Simulation summary

| Compound | Case | Method | Remark | Pd 3d5/2 core-level binding energy (CLBE, Fermi-level reference, aligned to one measured peak) [eV] | Pd 3d5/2 chemical shift referenced to the substrate's own Pd 3d5/2 line [eV] |
|---|---|---|---|---|---|
| pristine Pd(111) | surface Pd atom (bonded to 9 Pd, and to 2 C of the adsorbate; 0.1 Å above the adsorbate-free surface's top heavy atom; one of 2 alike) beside intact adsorbed aniline, coverage = 0.95/nm2 | RPBE ΔSCF on r2SCAN+rVV10 geometries | its lab check passed, but had no case like this | 335.66 | 0.57 |